| Formula | Space group | lab value | Theory | Remark | Formation energy per atom [eV atom⁻¹] |
|---|---|---|---|---|---|
| La₆HfSc₂ | Immm | - | MS0 | - | 0.09 |
| BaSrAgSbO6 | I-4 | - | DFT-PBEsol | - | -1.78 |
| Ag2V2TiS6 | C2/m | - | DFT-r2SCAN | - | -0.93 |
| Sc₅O₂ | C2/c | - | DFT-r2SCAN | - | -1.79 |
| RuSn₂ | I4/mcm | - | DFT-PBEsol | - | -0.19 |
| TiZn3 | P63/mmc | - | DFT-HSE06 | doubtful: it includes the strain energy of another functional's geometry | -0.16 |
| Pd₅Al₂ | C2/c | - | AM05 | doubtful: it includes the strain energy of another functional's geometry | -0.65 |
| beta-K2SO4-type Ba₂SiO₄ | - | formation enthalpy -2287.8 kJ/mol (298 K) | DFT (LDA) | doubtful: it includes the strain energy of another functional's geometry | -3.38 |
| antifluorite Li₂O | - | formation enthalpy -142.6 kcal/mol (anti-fluorite, 298 K) | DFT-PBEsol | - | -1.87 |
| CrCuAl | P4/nmm | - | MS-PBEl | doubtful: it includes the strain energy of another functional's geometry | -0.14 |
| NbGa | I41/amd | - | DFT (LDA) | doubtful: it includes the strain energy of another functional's geometry | -0.35 |
| Cs₂Ga₂As₂O | C2/m | - | DFT (LDA) | doubtful: it includes the strain energy of another functional's geometry | -0.92 |